{"compound": "amorphous SiO2 with 4.1 OH per nm²", "system": "reaction O-H* + Mo(C6H6)2 → O-Mo(C6H6)(C6H6·H)* at a full inhibitor layer of acetic acid (bound by AcOH + OH* → C2H3O2* + H2O; 3.4 per nm²), less one molecule per cell,, 1.45 nm² cell", "method": "r2SCAN+rVV10", "remark": "not checked against measurements; a spectator ligand has slipped on or left its metal; a structure isn't fully relaxed; one patch of a glass that a learned potential made; the slab has a lower form", "energy change of reaction from isolated reactants to adsorbed products [eV]": 0.35}
{"compound": "the reaction HI* → H* + I* on Al-terminated Al3Ti(110)", "method": "optB88-vdW//rev-vdW-DF2", "remark": "not checked against measurements", "reaction energy with each species adsorbed separately [eV]": -1.44}
{"compound": "clean Ir(111)", "system": "surface Ir atom (bonded to 9 Ir, and to O of the adsorbate; level with the adsorbate-free surface's top heavy atom; one of 4 alike) beside reacted RuO4 (split into O3Ru (on Ir) and O (on Ir)), adsorbed at a surface density of 0.98 × 10¹⁴ per cm²", "method": "PBEsol ΔSCF on r2SCAN+rVV10 geometries", "remark": "its lab check passed, but had no case like this; other products may be lower", "BE(Ir 4f7/2) relative to the Fermi edge with single-line experimental calibration [eV]": 60.69, "EB(Ir 4f7/2) − EB(substrate Ir 4f7/2) [eV]": -0.11}
{"compound": "the reaction CH3C(C)C(CH)CH3* → CH3C(C)CCH3* + CH* on Ru/Si-terminated CsCl-type RuSi(110)", "method": "r2SCAN+rVV10//rev-vdW-DF2", "remark": "the same calculation in rev-vdW-DF2 missed its lab check", "reaction barrier measured from the adsorbed reactant [eV]": 1.52}